{"compound": "a-InGaZnO4 model prepared by cooling at 3 K/ps", "system": "O atom (bonded to 1 In and 2 Ga at 1.83 to 2.14 Å), quenched sample no. 4, free of defects", "method": "LAK on r2SCAN geometries", "remark": "such values missed their lab check; a learned potential made the glass", "C_Q(¹⁷O) [MHz]": 5.80}
{"compound": "SiBr3Cl–MoSi2(110) adsorption system (tetragonal substrate, molybdenum/silicon surface termination)", "method": "RPBE//rev-vdW-DF2", "remark": "the same calculation in rev-vdW-DF2 missed its lab check on binding energies", "ΔG_ads (harmonic approximation, 200 °C, 10 Pa) [eV]": 0.37, "ΔG_ads (harmonic approximation, 300 °C, 10 Pa) [eV]": 0.63, "ΔG_ads (harmonic approximation, 400 °C, 10 Pa) [eV]": 0.88}
{"compound": "initially bare Al(110), after adsorbing 17.8 Cl per nm²", "system": "reaction 1/2 Cl2(g) → Cl(surface), 0.90 nm² cell", "method": "r2SCAN+rVV10", "remark": "this method missed its lab check; a rebuilt layer, which a real surface needn't reach", "cumulative average reaction energy up to this coverage, starting from zero [eV]": -2.36, "average ΔE of reaction over the coverage range from 13.3 per nm² to the present coverage [eV]": -2.21}
{"compound": "Si(100)-(2×1)-H phase with all dimers doubly occupied as H–Si–Si–H", "system": "band of the symmetric C-H stretch of CH2 bonded to C and Si (mixed with the C-H stretch of CH2 bonded to two C; one mode per cell) at the reacting site after the step Si-H* + Si(nPr)(OMe)3 → Si-Si(nPr)(OMe)2* + MeOH, 1.2 nm² surface cell", "method": "r2SCAN+rVV10", "remark": "the product may have lower forms", "mean length of the bonds involved in the stretch [Å]": 1.099, "interatomic force constant along the bond axis, from the Cartesian Hessian [eV/Å²]": 28.7, "relative weight of the specified vibration in the band [%]": 73}
{"compound": "freestanding monolayer h-BN with Co substituted at the N site", "method": "r2SCAN+rVV10", "remark": "such values missed their lab check", "(0/+1) defect level above the top of the valence band [eV]": 0.50, "Fermi-level position of the +1/0 charge-state transition, with the vacuum level as zero [eV]": -5.54, "(−1/0) defect level above the top of the valence band [eV]": 4.26, "Fermi-level position of the 0/-1 charge-state transition, with the vacuum level as zero [eV]": -1.79}
{"compound": "NH2/NH-terminated β-Si3N4(0001) (6.0 NH2/nm², 6.0 NH/nm²)", "system": "etch step (*N)2ZrF2 + HF(g) + H2O(g) → (*N)ZrF3 + *NH + H2O(g) (HF breaking the Zr-N back bond, with H2O as the proton's relay; once the site has reacted with 1 HF; Zr in place of the reacting Si atom; the site also has a dative bond to *NH; the site also has a dative bond to *NH2), cell area 1.50 nm²", "method": "r2SCAN+rVV10", "remark": "not checked against measurements; other bonds change too", "ΔE on going from isolated reactants to isolated products at the preferred site among those tested [eV]": -1.42}
{"compound": "rhombohedral LaAlO3", "system": "C_Al defect", "method": "HSE", "remark": "r2SCAN misplaces the host's 4f levels; a charge may not be stable; the host's gap may be too narrow; this method missed its lab check", "(0/+1) defect level above the top of the valence band [eV]": 4.23, "(0/+1) defect level below the bottom of the conduction band [eV]": 1.19, "(−1/0) defect level above the top of the valence band [eV]": 4.34, "(−1/0) defect level below the bottom of the conduction band [eV]": 1.08}
{"compound": "fluorine incorporated in place of oxygen in the amorphous Ga2O3 network", "system": "charge -1, as a fluoride ion, with two electrons trapped near it, with F bonded to Ga at 1.90 Å, Ga at 2.27 Å", "method": "r²SCAN", "remark": "a learned potential made the glass", "highest local vibrational mode frequency of the defect (harmonic, frozen host) [cm⁻¹]": 414, "net Bader charge of that fluorine atom [e]": -0.81}
{"compound": "the reaction Ru(CO)5* → Ru(CO)4* + CO* on Al-terminated RuAl(100)", "method": "r2SCAN+rVV10//rev-vdW-DF2", "remark": "this method puts whole depositions too far uphill", "reaction energy for separately adsorbed reactants and products [eV]": -0.12}
{"compound": "pristine Mo(110)", "system": "O atom (bonded to C and Si, and to 2 Mo of the surface) of intact adsorbed Si(OEt)4, adsorbate coverage of 0.89 per nm²", "method": "r2SCAN ΔSCF on r2SCAN+rVV10 geometries", "remark": "not checked against measurements; partly dissociated, with a bond stretched by over 18%", "core-level O 1s binding-energy shift (relative to O bonded to C and Si in gaseous Si(OEt)4, after adding the adsorbate-free surface's work function) [eV]": -0.92, "initial-state part of the O 1s shift (relative to O bonded to C and Si in gaseous Si(OEt)4, after adding the adsorbate-free surface's work function) [eV]": 2.33, "final-state (screening) part of the O 1s shift (relative to O bonded to C and Si in gaseous Si(OEt)4, after adding the adsorbate-free surface's work function) [eV]": -3.25}
{"compound": "a-InGaZnO (In:Ga:Zn = 1:3:2)", "system": "O atom (bonded to 3 Ga and 1 Zn at 1.86 to 2.38 Å), quenched sample no. 3, free of defects", "method": "LAK on r2SCAN geometries", "remark": "such values missed their lab check; a learned potential made the glass", "C_Q(¹⁷O) [MHz]": 3.10}
{"compound": "bare MgO(100)", "system": "recoil ejection of Mg from the surface, kick along the outward normal to the Mg atom, which has 5 Mg-O bonds to the surface and lies 0.04 Å below the highest atom, 1.41 nm² cell at 0 K", "method": "r2SCAN molecular dynamics", "remark": "not checked against measurements; from the kinematics of one elastic head-on hit from behind, so not a sputtering threshold", "minimum He projectile energy E_min for the threshold recoil [eV]": 25.3, "minimum Ne projectile energy E_min for the threshold recoil [eV]": 12.4, "minimum Ar projectile energy E_min for the threshold recoil [eV]": 13.1, "minimum Kr projectile energy E_min for the threshold recoil [eV]": 17.7, "minimum Xe projectile energy E_min for the threshold recoil [eV]": 23.3, "electron energy Ee required to produce the threshold recoil in a head-on elastic collision [keV]": 122}
{"compound": "Au", "space_group": "Fm-3m", "system": "(111) CTB, 3% compressive strain normal to the plane, including the work done against the constant normal stress", "method": "r²SCAN", "remark": "not checked against measurements", "fault energy per unit area [mJ/m²]": 31.7}
{"compound": "ferroelectric orthorhombic ZrO2", "system": "Cl_i defect", "method": "G0W0@r2SCAN + r2SCAN relaxation energies", "remark": "a lower state may be missing; the guest may have taken a host atom's site; the host's gap may be too narrow; the carriers probably lie mostly on the host's atoms; not converged with the cell's size; not checked against measurements", "(−1/+1) defect level above the top of the valence band [eV]": 2.14, "(−2/−1) defect level above the top of the valence band [eV]": 5.18}
{"compound": "C_O with added F near the a-Al2O3/a-InGaZnO4 interface", "system": "at a depth of 1.2 Å in amorphous InGaZnO4 from interface 1", "method": "HISS", "remark": "one site in one model; one charge is only metastable; the glass itself may hold the carrier; a nearby site is lower; a lower state of another sort isn't counted; includes a wider rearrangement of the stack; the same calculation in HSE06 missed its lab check", "+3/+2 CTL referenced to the VBM of amorphous InGaZnO4 [eV]": 4.54, "+3/+1 CTL referenced to the VBM of amorphous InGaZnO4 [eV]": 3.93}
{"compound": "electron-attachment-induced cleavage of vapor-phase BFBr into neutral BBr and the atomic fluorine anion", "method": "ωB97M-V//ωB97X-D3(BJ)", "remark": "not checked against measurements", "thermochemical onset at 0 K [eV]": 2.08}
{"compound": "NO* dissociation to N* and O* on the Al/Rh-terminated RhAl(110) surface", "method": "RPBE//rev-vdW-DF2", "forward barrier Ea,fwd, referenced to the adsorbed reactant [eV]": 0.77}
{"compound": "Cu2O(100) with 5.6 bridging OH/nm² (model of native copper oxide)", "system": "reaction C4H9S* + H2O → BuSH + OH* at a full inhibitor layer of butanethiol (bound by BuSH + OH* → C4H9S* + H2O; 5.6 per nm²), surface cell area 1.43 nm²", "method": "r2SCAN+rVV10", "remark": "this method missed its lab check on layers' densities and losses", "Ea from the adsorbed state [eV]": 1.91, "ΔE‡ relative to the separated reactants [eV]": 1.75, "reaction energy between isolated reactants and isolated products [eV]": 1.35}
{"compound": "ZrN", "space_group": "Fm-3m", "system": "Ru migration by the vacancy mechanism, on N's site, paired with a vacancy of N", "method": "r²SCAN", "Bader charge on Ru in the most stable configuration [e]": -1.99, "μ(Ru) in the lowest-energy state [μB]": 0.0, "defect-induced volume change upon relaxation, lowest-energy state [Å³]": 15.9, "shortest Ru–Zr interatomic distance in the most stable configuration [Å]": 2.42}
{"compound": "non-crystalline In-Ga oxide of metal composition In:Ga = 1:1", "system": "O atom (of a hydroxyl; neighbours In at 2.17 Å (which has 6 O), In at 2.29 Å (7 O), In at 2.31 Å (5 O); H at 0.979 Å; 0.98 Å from the defect) at interstitial H (charge -1; as a hydroxyl; nearest metals In at 2.4 Å, Ga at 2.5 Å, In at 2.5 Å, In at 2.7 Å and Ga at 3.0 Å)", "method": "HSE06 ΔSCF on r2SCAN geometries", "remark": "a learned potential made the glass; metals trap two of the electrons, and in HSE06 such forms are almost never as stable as charge +1; includes a lasting rearrangement of the glass; without the cell's charged background, about 0.2 eV higher per unit of positive charge", "O 1s XPS binding energy shift vs. the mean over O atoms in the defect-free film [eV]": 0.38}
{"compound": "Gd-substituted polar orthorhombic HfO2 with Gd on 6.25% of cation sites and 1.56% of the O sites vacant to compensate it", "system": "(001) film, in-plane biaxial strain -3%, a single quasi-random Hf30Gd2O63 configuration", "method": "r²SCAN", "remark": "not checked against measurements", "lattice constant a [Å]": 5.109, "lattice parameter b [Å]": 4.898, "cell parameter c [Å]": 5.196}
{"compound": "amorphous HfO2 with 6.7 OH per nm²", "system": "reaction O-H* + HfCl4 → O-HfCl3* + HCl at a full inhibitor layer of aniline (bound by aniline + OH* → C6H6N* + H2O; 4.2 per nm²), less one molecule per cell,, 1.19 nm² cell, gas at 10 Pa", "method": "transition-state theory on r2SCAN+rVV10", "remark": "not checked against measurements; from a constrained structure, not a true saddle; one patch of a glass that a learned potential made; the top may be a constrained point on the way into the layer; with estimated vibrations", "log10 of the net turnover frequency in s⁻¹ at 150 °C, neglecting competing reactions": 2.7, "log10 of the net turnover frequency in s⁻¹ at 250 °C, neglecting competing reactions": 1.9, "log10 of the net turnover frequency in s⁻¹ at 350 °C, neglecting competing reactions": 1.4}
{"compound": "dissociative ionization of gaseous SeO2(OH)2 into SeO(OH)2 + O⁺ + 2 e⁻ by electron impact", "method": "PBE0-D3(BJ)//ωB97X-D3(BJ)", "remark": "not checked against measurements", "thermochemical onset at 0 K [eV]": 16.28}
{"compound": "a-InGaZnO (In:Ga:Zn = 2:1:2)", "system": "In atom (bonded to 6 O; 3.41 Å from the defect) at interstitial H (charge +1; as a hydroxyl; nearest metals Ga at 2.3 Å, Zn at 2.5 Å, In at 2.5 Å, Ga at 2.6 Å and Zn at 2.9 Å)", "method": "HSE06 on r2SCAN geometries", "remark": "such values missed their lab check, which had only other elements; a learned potential made the glass", "C_Q(¹¹⁵In) [MHz]": 356}
{"compound": "amorphous AlOF", "system": "reaction AlI* + F* + SiI4(g) → AlI2* + SiFI3(g) at a top Al atom (originally bonded to 4 F and 2 O), in a rebuilt form of the surface, 1.39 nm² cell", "method": "ωB97M-V//r2SCAN+rVV10", "remark": "not checked against measurements; a state may be metastable; one site of one small amorphous model", "reaction energy ΔE for taking up the ligand [eV]": 0.12}
{"compound": "gas-phase dissociative electron attachment e⁻ + GaMe3(NH3) → GaMe2(NH3)⁻ (as loosely held pieces) + CH3", "method": "B2GP-PLYP-D3(BJ)//ωB97X-D3(BJ)", "remark": "not checked against measurements", "thermochemical onset at 0 K [eV]": 2.72}
{"compound": "gaseous WH4", "system": "name: tungsten tetrahydride", "method": "binary-encounter-Bethe (BEB) theory on Hartree-Fock orbitals with an ωB97M-V threshold", "remark": "not checked against measurements; Hartree-Fock's electronic state may differ from DFT's", "total electron-impact ionization cross section at the peak [Å²]": 7.36, "E(σ_max) for electron-impact ionization [eV]": 64}
{"compound": "amorphous In-Ga-Zn oxide (In:Ga:Zn = 4:2:3)", "system": "O atom (bonded to 1 In and 2 Zn at 1.92 to 2.09 Å), defect-free, quenched sample 3", "method": "r²SCAN", "remark": "such values missed their lab check; a learned potential made the glass", "C_Q(¹⁷O) [MHz]": 4.83, "EFG asymmetry parameter η": 0.58}
{"compound": "gas-phase reaction SnMe3(nPr) → SnHMe3 + propene", "method": "transition-state theory on r2SCAN-D4//PBE0-D3(BJ)", "remark": "not checked against measurements", "base-10 logarithm of the high-pressure limiting rate constant (in s⁻¹) at 200 °C": -18.9, "base-10 logarithm of the high-pressure limiting rate constant (in s⁻¹) at 300 °C": -13.3, "base-10 logarithm of the high-pressure limiting rate constant (in s⁻¹) at 400 °C": -9.3}
{"compound": "uncovered Ru(0001) vs. NH2/NH-terminated amorphous Si3N4 (4.3 and 4.3 per nm² respectively)", "system": "initial uptake of tetrakis(dimethylamido)titanium after the inhibitor acetic acid (100 Pa; a layer with a one-molecule gap in each cell wherever it stays), precursor partial pressure 10 Pa", "method": "transition-state theory on r2SCAN+rVV10 (no better than guessing on published processes)", "remark": "this method missed its lab check on sticking probabilities; first steps on ideal surfaces, not a film's selectivity; one patch of a glass that a learned potential made; the slab has a lower form; this approach missed its lab check on selectivity; uptake on Ru(0001) is rough; uptake on Si3N4 is rough", "log10 of the ratio of the uptake rate on Ru(0001) to that on Si3N4 at 150 °C": -7.6, "log10 of the ratio of the uptake rate on Ru(0001) to that on Si3N4 at 250 °C": -6.7, "log10 of the ratio of the uptake rate on Ru(0001) to that on Si3N4 at 350 °C": -6.1}
{"compound": "Ir(111) + 7.9 F/nm² (adsorbed on the bare surface)", "system": "reaction HF(g) → F(surface) + 1/2 H2(g), 0.76 nm² supercell", "method": "RPBE//r2SCAN+rVV10", "remark": "r2SCAN+rVV10 missed its lab check", "cumulative average reaction energy up to this coverage, starting from zero [eV]": 0.61}
{"compound": "bare W(110) surface", "system": "reaction Hf(OiPr)4 → C12H27HfO4* + H* (by C-H scission; Hf(OiPr)4 = tetraisopropoxohafnium) at a full inhibitor layer of acetylacetone (enol) (bound by Hacac → C5H7O2* + ½ H2; 2.7 per nm²), 1.48 nm² periodic slab, gas held at 10 Pa", "method": "transition-state theory on r2SCAN+rVV10", "remark": "not checked against measurements; with estimated vibrations", "Arrhenius activation energy of the reaction from the adsorbed state at 250 °C [eV]": 1.98, "log10 of the prefactor of the reaction from the adsorbed state in s⁻¹ at 250 °C": 9.6, "log10(k/s⁻¹) from the adsorbed state at 250 °C": -9.4, "log10 of the back-reaction rate constant in s⁻¹ at 250 °C": 5.6, "log10 γ (γ = reaction probability per collision) at 250 °C": -21.4}